SrZn2O3 (space group Cmc21) | HSEsol | calculated min. direct gap: 3.29 eV | ρ: 5.33 g/cm³ | decomposition energy (negative if stable): 20 meV per atom
ScAlCO (space group P63mc) | HSE06 hybrid DFT | calculated min. direct gap: 3.49 eV
In2Sn3S7 (space group P21/m) | r2SCANh | calculated min. direct gap: 1.14 eV | calculated band gap with SOC: 1.14 eV | ρ: 4.85 g/cm³ | decomposition energy (negative if stable): 47 meV per atom
Sr3GeO5 (space group I4cm) | HSE06 hybrid DFT | calculated min. direct gap: 4.50 eV | calculated band gap with SOC: 4.50 eV | ρ: 5.15 g/cm³ | decomposition energy (negative if stable): 34 meV per atom
LiSi2N3 (space group Cmc21) | HSE06 hybrid DFT | calculated min. direct gap: 6.97 eV
GeS2 (space group Fd-3m) | HSE06 hybrid DFT | calculated min. direct gap: 1.41 eV | calculated band gap with SOC: 1.11 eV; vs measured: GeS2 (amorphous): optical gap = 3.2 eV (298 K, approximate)
GaTiTaO6 (space group P42nm) | HSE06 hybrid DFT | calculated min. direct gap: 3.56 eV | calculated band gap with SOC: 3.56 eV | ρ: 6.84 g/cm³ | decomposition energy (negative if stable): 34 meV per atom
AgCd2AlS4 (space group Cm) | HSE06 hybrid DFT | calculated min. direct gap: 1.84 eV | ρ: 4.31 g/cm³ | decomposition energy (negative if stable): 64 meV per atom
HgZnS2 (space group R3m) | HSE06 hybrid DFT | calculated min. direct gap: 1.39 eV | ρ: 6.00 g/cm³ | decomposition energy (negative if stable): 33 meV per atom
TiSnO4 (space group Cmmm) | HSE06 hybrid DFT | calculated min. direct gap: 3.40 eV | calculated band gap with SOC: 3.41 eV
tetragonal β-Bi2O3 | r2SCANh | calculated min. direct gap: 2.79 eV | calculated band gap with SOC: 2.60 eV | ρ: 8.95 g/cm³ | decomposition energy (negative if stable): 8 meV per atom; vs measured: band gap = 2.58 eV (β, tetragonal), density = 9.14 g/cm³ (β, tetragonal)
Cs2Zn3S4 (space group Ibam) | HSE06 hybrid DFT | calculated min. direct gap: 3.99 eV | calculated band gap with SOC: 3.95 eV